Simulation summary

| Formula | Space group | System | Method | Remark | Result |
|---|---|---|---|---|---|
| gaseous SF3Cl⁻ | - | doublet, anion of: chlorotrifluorosulfur | ωB97X-D3(BJ) | - | highest Hirshfeld spin population on one F atom 0.09; Hirshfeld spin population on the Cl atom 0.23 |
| rutile TiO2 with 2 Al_Ti and 1 V_O per 16-f.u. cell | - | lowest-energy config. found, (101) film, ε_biaxial = +1%, SG P1, ideal rutile a, b, c axes | r2SCAN+rVV10 | this method missed its lab check; the rutile cell can't hold a distortion that may lower it; for one orientation of the dopants; the cell is polar, so this may be a frozen ferroelectric's response; r2SCAN+rVV10 missed a lab check of how strain shifts anatase's soft mode; undoped rutile TiO2 comes out much too soft | soft-mode frequency along a 68 cm-1; soft-mode frequency along b 68 cm-1; soft-mode frequency along c 61 cm-1; soft-mode share of the ionic permittivity along a 0.12; soft-mode share of the ionic permittivity along b 0.13; soft-mode share of the ionic permittivity along c 0.68 |
| dissociation of adsorbed Ta(NH)Br4 to adsorbed TaBr4 and NH on N-terminated ε-TaN(10-11) | - | - | rev-vdW-DF2 | this method missed its lab check; the barrier may be too low, as DFT didn't follow the whole path | activation barrier from the adsorbed reactant 1.03 eV |
| wurtzite AlN with Er on 8.33% of the cation sites | - | stress-free, one quasi-random Al44Er4N48 cell | DFT (LDA) | - | longitudinal sound speed along c at open circuit 9.28 km/s |
| bare MgO(100) | - | etch step *MgF + HF(g) → *MgF-F + H (on 1 O) (HF splitting its H-F bond; once the site has reacted with 1 HF), 1.41 nm² cell | r2SCAN+rVV10 | not checked against measurements; a lower path may exist; the product isn't quite the equation's; the saddle may be that of another motion | reverse barrier (from the adsorbed state) 0.62 eV |
| H* on Rh(111) with 7.9 pre-adsorbed H* per nm² | - | surface cell area 1.01 nm² | optB88-vdW//rev-vdW-DF2 | the same calculation in rev-vdW-DF2 missed its lab check on clean surfaces | formation energy (against H2(g)) -0.39 eV; change in adsorption energy from the clean surface (positive if weaker) 0.06 eV |
| amorphous In-Ga oxide (In:Ga = 2:1) | - | H atom (neighbours In at 1.89 Å (which has 5 O), In at 1.96 Å (5 O); nearest O at 2.48 and 2.60 Å) at an O vacancy holding two H (charge +2; as one H on metal and a hydroxyl; the missing O was bonded to 3 In and 1 Ga; nearest metals In at 2.1 Å, Ga at 2.1 Å, In at 2.4 Å, In at 2.6 Å and In at 3.3 Å) | LAK on r2SCAN geometries | such values missed their lab check, which had only other elements; a learned potential made the glass | quadrupole coupling C_Q of ²H 0.040 MHz; field-gradient asymmetry η 0.85 |
| the aqueous equilibrium [B(OH)4]⁻ + H2O2 ⇌ [B(HO2)(OH)3]⁻ + H2O | - | ligand, in any protonation state: peroxide | ωB97M-V/C-PCM//B3LYP-D4 with no outer waters | not checked against measurements, and ωB97M-V/SMD's mean absolute error on binding constants is 8.1 log units | log10 of the equilibrium constant at 25 °C 3.7 |
| amorphous mixed oxide of indium, gallium and zinc in the atomic proportions 1:1:2 | - | Ga atom (bonded to 4 O; 3.47 Å from the defect) at an O vacancy (charge 0; the missing O was bonded to 2 In and 2 Zn; nearest metals Zn at 1.7 Å, In at 1.7 Å, In at 2.3 Å, Zn at 3.0 Å and Ga at 3.5 Å) | DFT (r2SCAN) | not checked against measurements; a learned potential made the glass; the structure isn't a minimum in HSE06; with the core hole its sign may differ | initial-state Ga 1s binding-energy shift (relative to its element's mean in the defect-free film) 0.17 eV; initial-state Ga 1s binding-energy shift (relative to the same atom without the defect) 0.05 eV |
| N3≡Si• dangling bond near the Si3N4/GaN polar-face interfaces | - | 1.0 Å into the amorphous Si3N4 from interface 2, the N face, (000-1), of GaN against Si3N4, total charge 0, reaction: Si-H → bare Si + H on a nearby anion | HISS + transition-state theory with a kT/h prefactor | one path at one site in one model; the bonds that change differ from those named; not checked against measurements | log10 of the zero-point-corrected forward rate per second (at 125 °C) -12.6; log10 of the zero-point-corrected forward rate per second (at 400 °C) -1.9; log10 of the zero-point-corrected reverse rate per second (at 125 °C) 5.0; log10 of the zero-point-corrected reverse rate per second (at 400 °C) 8.4 |
| amorphous InGaZnO4 (cooled at 270 K/ps) | - | Zn atom (bonded to 4 O at 1.94 to 2.04 Å), defect-free, quenched sample 5 | HSE06 on r2SCAN geometries | such values missed their lab check; a learned potential made the glass | quadrupole coupling C_Q of ⁶⁷Zn 26.8 MHz |
| amorphous In-Ga-Zn oxide (In:Ga:Zn = 1:3:2) | - | O atom (bonded to 2 Ga and 1 Zn; 3.64 Å from the defect) at interstitial H (charge +1; as a hydroxyl; nearest metals Zn at 2.4 Å, Ga at 2.4 Å, In at 2.7 Å, Zn at 3.1 Å and In at 3.1 Å) | HSE06 on r2SCAN geometries | such values missed their lab check; a learned potential made the glass | quadrupole coupling C_Q of ¹⁷O 5.78 MHz |
| amorphous SiO2 surface carrying 4.1 × 10¹⁴ OH/cm² | - | gain peak (mostly the O-H stretch of hydrogen-bonded OH bonded to Si; the lower in wavenumber of 2 such) in the infrared difference spectrum (after less before, reacting groups only, field normal to the surface, 20 cm-1 line width) of the step O-H* + O-Hf(C5H5)(NMe2)2* → (O)2Hf(C5H5)(NMe2)* + HNMe2 (earlier: HfCp(NMe2)3 binds at O-H and loses NMe2 as HNMe2), cell area 1.5 nm² | r2SCAN+rVV10 | such values missed their lab check in r2SCAN+rVV10; one small patch, and a learned potential made the glass; the product may have lower forms | harmonic wavenumber 3171 cm-1 |
| Al(C2H5)3I adsorbed on Al-terminated γ-TiAl(110) | - | - | r2SCAN+rVV10//rev-vdW-DF2 | the same calculation in rev-vdW-DF2 missed its lab check; the slab's lower magnetic state isn't used | formation energy (against Al(s), CH4(g), HI(g) and H2(g)) 2.36 eV |
| cleavage of the InClI–I bond in gas-phase InClI2 | - | - | PBE0-D3(BJ)//ωB97X-D3(BJ) | not checked against measurements | bond dissociation energy at 0 K 2.56 eV |
| cleavage of the ZrHF–H bond in gas-phase ZrH2F | - | - | PBE0-D3(BJ)//ωB97X-D3(BJ) | not checked against measurements | bond dissociation energy at 0 K 3.01 eV |
| SrZn5 | P6/mmm | r2SCAN structure | r2SCAN + spin-orbit coupling | - | mean Fermi velocity 9.17 ×10⁵ m/s |
| gas-phase dissociative ionization e⁻ + GaMeCl2 → GaCl2 + CH3⁺ + 2 e⁻ | - | - | B2GP-PLYP-D3(BJ)//ωB97X-D3(BJ) | not checked against measurements | thermochemical threshold energy at 0 K 12.95 eV |
| appearance of H⁺ from gaseous HNO3 under electron impact (co-products: NO3 + 2 e⁻) | - | parent molecule: nitric acid | r2SCAN-D4//ωB97X-D3(BJ) | - | thermochemical threshold energy at 0 K 17.59 eV |
| SiHMe3 adsorbed on TiN(111), with a full layer of O in the places of the next N | - | molecularly adsorbed at 1.08 per nm² | r2SCAN+rVV10 | an idealized termination | net Bader charge on the adsorbate 0.01 e; work function change on adsorption 0.22 eV |
| gas-phase dissociation MoCl3(NCMe)⁻ → MoCl2(NCMe) + Cl⁻ | - | NCMe: acetonitrile | ωB97M-V//ωB97X-D3(BJ) | not checked against measurements | dissociation energy at 0 K 1.84 eV |
| Σ13 (510)[001] symmetric tilt grain boundary in bcc Ta | - | - | PBEsol + spin-orbit coupling + Landauer transport | the same calculation in r2SCAN missed its lab check | specific resistance 0.494 fΩ m²; mean electron reflection probability 47.1 %; Landauer conductance per area 0.9547 ×10¹⁵ S/m² |
| one fluorine atom incorporated on the silicon sublattice of NiSi at 0.3 Å below the Ni/Si-terminated (111) face | - | indexed with b < a < c, F off-site after relaxation | rev-vdW-DF2 | this method missed its lab check on pure metals; metastable, as the impurity lies lower away from the site | substitution energy (F taken from gaseous HF minus ½ H2, Si returned to solid Si) 0.95 eV; segregation energy (from the like site 4.9 Å deep, negative if this site is favored) -1.76 eV |
| bare W(110) | - | reaction W(CO)6 → W(CO)5* + CO*, 1.13 nm² cell | r2SCAN+rVV10 | this method missed its lab check on barriers; a lower path may exist; other bonds change too | transition-state energy (relative to the separated reactants) -5.43 eV |